DFT results

Task: estimate the PBEsol result for LiHf₂ in I4/mmm, tetragonal.
Answer: orientation-averaged ρλ product 16.24 10⁻¹⁶ Ω m², in-plane ρ0 × λ (⊥ c) 15.71 10⁻¹⁶ Ω m², ρλ along the c-axis 17.43 10⁻¹⁶ Ω m², Poisson's ratio (Hill) 0.234, isotropic aggregate VP 3.001 km s⁻¹ and polycrystalline shear wave velocity 1.767 km s⁻¹

Q: What does PBEsol give for MoHfN in P3m1, trigonal?
A: The orientation-averaged ρλ product is 14.27 10⁻¹⁶ Ω m², the in-plane ρ0 × λ (⊥ c) is 14.20 10⁻¹⁶ Ω m², the ρλ along the c-axis is 14.41 10⁻¹⁶ Ω m², the Poisson's ratio (Hill) is 0.273, the isotropic aggregate VP is 5.880 km s⁻¹ and the polycrystalline shear wave velocity is 3.287 km s⁻¹.

Q: What does r²SCAN give for AlRuTaTi in P4mm, tetragonal?
A: The orientation-averaged ρλ product is 8.966 10⁻¹⁶ Ω m², the in-plane ρ0 × λ (⊥ c) is 6.961 10⁻¹⁶ Ω m², the ρλ along the c-axis is 21.15 10⁻¹⁶ Ω m², the Poisson's ratio (Hill) is 0.324, the isotropic aggregate VP is 5.106 km s⁻¹ and the polycrystalline shear wave velocity is 2.605 km s⁻¹.

Q: What does r²SCAN give for NbSiC₂ in P3m1, trigonal?
A: The orientation-averaged ρλ product is 10.75 10⁻¹⁶ Ω m², the in-plane ρ0 × λ (⊥ c) is 12.19 10⁻¹⁶ Ω m², the ρλ along the c-axis is 8.702 10⁻¹⁶ Ω m², the Poisson's ratio (Hill) is 0.294, the isotropic aggregate VP is 8.166 km s⁻¹ and the polycrystalline shear wave velocity is 4.411 km s⁻¹.

Q: What does r²SCAN give for Ta₃Nb in P4/mmm, tetragonal?
A: The orientation-averaged ρλ product is 4.364 10⁻¹⁶ Ω m², the in-plane ρ0 × λ (⊥ c) is 4.458 10⁻¹⁶ Ω m², the ρλ along the c-axis is 4.188 10⁻¹⁶ Ω m², the Poisson's ratio (Hill) is 0.364, the isotropic aggregate VP is 4.318 km s⁻¹ and the polycrystalline shear wave velocity is 1.997 km s⁻¹.

Task: estimate the PBEsol result for Nb₂Ta in I4/mmm, tetragonal.
Answer: orientation-averaged ρλ product 4.512 10⁻¹⁶ Ω m², in-plane ρ0 × λ (⊥ c) 4.237 10⁻¹⁶ Ω m², ρλ along the c-axis 5.187 10⁻¹⁶ Ω m², Poisson's ratio (Hill) 0.386, isotropic aggregate VP 4.686 km s⁻¹ and polycrystalline shear wave velocity 2.023 km s⁻¹

Task: estimate the PBE result for CuIr in P6̄m2, hexagonal.
Answer: orientation-averaged ρλ product 6.670 10⁻¹⁶ Ω m², in-plane ρ0 × λ (⊥ c) 5.965 10⁻¹⁶ Ω m², ρλ along the c-axis 8.731 10⁻¹⁶ Ω m², Poisson's ratio (Hill) 0.339, isotropic aggregate VP 4.706 km s⁻¹ and polycrystalline shear wave velocity 2.325 km s⁻¹

Task: estimate the r²SCAN result for WZrN in P3m1, trigonal.
Answer: orientation-averaged ρλ product 13.12 10⁻¹⁶ Ω m², in-plane ρ0 × λ (⊥ c) 13.63 10⁻¹⁶ Ω m², ρλ along the c-axis 12.20 10⁻¹⁶ Ω m², Poisson's ratio (Hill) 0.287, isotropic aggregate VP 5.960 km s⁻¹ and polycrystalline shear wave velocity 3.257 km s⁻¹

Q: What does RPBE give for bct tin in I4/mmm, tetragonal?
A: The orientation-averaged ρλ product is 6.811 10⁻¹⁶ Ω m², the in-plane ρ0 × λ (⊥ c) is 6.635 10⁻¹⁶ Ω m², the ρλ along the c-axis is 7.194 10⁻¹⁶ Ω m², the Poisson's ratio (Hill) is 0.437, the isotropic aggregate VP is 2.481 km s⁻¹ and the polycrystalline shear wave velocity is 0.830 km s⁻¹.
When Sn (I41/amd) is measured, the longitudinal speed of sound is 3.3 km/s (isotropic) and the transverse speed of sound is 1594 m/s (293 K). When Sn (tetragonal, I41/amd) is measured, the Poisson's ratio is 0.33 (298 K).

Task: estimate the r²SCAN result for Ir2RhPt in P4mm.
Answer: orientation-averaged ρλ product 4.916 10⁻¹⁶ Ω m², in-plane ρ0 × λ (⊥ c) 4.341 10⁻¹⁶ Ω m², ρλ along the c-axis 6.688 10⁻¹⁶ Ω m², Poisson's ratio (Hill) 0.275, isotropic aggregate VP 5.265 km s⁻¹ and polycrystalline shear wave velocity 2.933 km s⁻¹

Q: What does r²SCAN give for Cu₂AgNi in P4/mmm, tetragonal?
A: The orientation-averaged ρλ product is 9.180 10⁻¹⁶ Ω m², the in-plane ρ0 × λ (⊥ c) is 9.538 10⁻¹⁶ Ω m², the ρλ along the c-axis is 8.540 10⁻¹⁶ Ω m², the Poisson's ratio (Hill) is 0.357, the isotropic aggregate VP is 4.796 km s⁻¹ and the polycrystalline shear wave velocity is 2.263 km s⁻¹.

Q: What does PBEsol give for Al₂RhIr in P4/mmm, tetragonal?
A: The orientation-averaged ρλ product is 17.69 10⁻¹⁶ Ω m², the in-plane ρ0 × λ (⊥ c) is 16.65 10⁻¹⁶ Ω m², the ρλ along the c-axis is 20.23 10⁻¹⁶ Ω m², the Poisson's ratio (Hill) is 0.305, the isotropic aggregate VP is 5.794 km s⁻¹ and the polycrystalline shear wave velocity is 3.072 km s⁻¹.